Formula; Symmetry; Theory; Remark; Result
alpha-PtI4; -; rev-vdW-DF2; not checked against measurements; harmonic enthalpy of formation at 298 K (from solid Pt and I2 gas at 1 bar) -0.428 eV/atom
CuP10; P-1; optB88-vdW//rev-vdW-DF2; not checked against measurements; harmonic enthalpy of formation at 298 K (from solid Cu and black phosphorus) -0.056 eV/atom
hexagonal HfB2; -; RPBE//rev-vdW-DF2; not checked against measurements; harmonic enthalpy of formation at 298 K -0.989 eV/atom
tetragonal vanadium fluoride VF2; P4_2/mnm; r2SCAN+rVV10//rev-vdW-DF2; "not checked against measurements; has imaginary modes; open d shells are described poorly without a U"; harmonic enthalpy of formation at 298 K (from solid V and F2 gas at 1 bar) -3.063 eV/atom
hexagonal aluminum boride AlB2; P6/mmm; r2SCAN+rVV10//rev-vdW-DF2; not checked against measurements; harmonic enthalpy of formation at 298 K -0.061 eV/atom
tetragonal zinc chloride ZnCl2; P4_2/nmc; optB88-vdW//rev-vdW-DF2; "not checked against measurements; has imaginary modes"; harmonic enthalpy of formation at 298 K (from solid Zn and Cl2 gas at 1 bar) -1.334 eV/atom
rhombohedral Nb6Zn7 intermetallic; R-3m; rev-vdW-DF2; not checked against measurements; harmonic enthalpy of formation at 298 K -0.138 eV/atom
orthorhombic niobium phosphide Nb2P; Pmma; rev-vdW-DF2; not checked against measurements; harmonic enthalpy of formation at 298 K (from solid Nb and black phosphorus) -0.852 eV/atom